r2SCAN+rVV10 gives the (11-20) surface of GaAl3P2As2 (P3m1) (9.8 Å film) a surface energy of 0.94 J/m2.
PBEsol predicts that a Sn₂GaY₆(101̄0) slab (P6̄2m) (14.2 Å thick layer) has a surface energy of 1.15 J/m2.
PET-OMAD-S (machine-learned potential) predicts that a PtIrLaSi₂(100) slab (P4/nmm) (4.2 Å thick layer) has a surface energy of 1.51 J/m2.
EAM (force field) predicts that a MoTi(100) slab (Pmmn) (4.4 Å thick layer) has a surface energy of 1.73 J/m2.
LDA predicts that the (100) surface of ZrGaSe (P4/nmm) (3.7 Å film) (remark: doubtful: it includes the strain energy of another functional's geometry) has a surface energy of 0.99 J/m2.
AM05 gives a BiSb₃Te₆(100) slab (Imm2) (8.7 Å thick layer) (remark: doubtful: it includes the strain energy of another functional's geometry) a surface energy of 0.21 J/m2.
GAM gives the (001) surface of TaNi4P2 (P42/mnm) (7.0 Å film) (remark: doubtful: it includes the strain energy of another functional's geometry) a surface energy of 2.09 J/m2.
SevenNet-l3i5 (machine-learned potential) gives the (110) surface of HfIrCoIn (F-43m) (6.7 Å film) a surface energy of 1.24 J/m2.
TM gives a baddeleyite-type HfO₂(110) slab (7.2 Å thick layer) (remark: doubtful: it includes the strain energy of another functional's geometry) a surface energy of 1.61 J/m2.
r2SCAN predicts that a Zn₄Ni₂Y(100) slab (I4/mmm) (9.5 Å thick layer) has a surface energy of 1.36 J/m2.
HSEsol predicts that a Ga₃La(010) slab (C2/m) (10.6 Å thick layer) (remark: doubtful: it includes the strain energy of another functional's geometry) has a surface energy of 1.14 J/m2.
AM05 predicts that the (110) surface of BaPdS2 (Cmcm) (5.7 Å film) has a surface energy of 0.40 J/m2.
r2SCAN predicts that a Ti₂Y₂O₅S₂(101) slab (I4/mmm) (7.4 Å thick layer) has a surface energy of 1.04 J/m2.
SevenNet-l3i5 (machine-learned potential) predicts that an AlNbTiN(112̄0) slab (P6̄m2) (6.0 Å thick layer) has a surface energy of 1.77 J/m2.
PET-MAD-S 1.6 (machine-learned potential) predicts that a PbRa₂TeO₆(110) slab (Fm3̄m) (9.2 Å thick layer) has a surface energy of 0.84 J/m2.
WC predicts that a CuNiNb₆(100) slab (I4/mmm) (6.9 Å thick layer) (remark: doubtful: it includes the strain energy of another functional's geometry) has a surface energy of 2.47 J/m2.